SrPd$_5$ (P6/mmm, hexagonal) | r²SCAN-L | mean density of states in a window of roughly ±0.2 eV centred on E$_F$ 0.947 states/eV per atom
LaYRu$_2$Co$_2$B$_4$ (C222, orthorhombic), uniaxial strain ∥ [100]: +1.5% | rev-vdW-DF2 | mean density of states in a window of roughly ±0.2 eV centred on E$_F$ 0.272 states/eV per atom | strain energy per atom 2.763 meV per atom | tension-positive uniaxial stress 4.336 GPa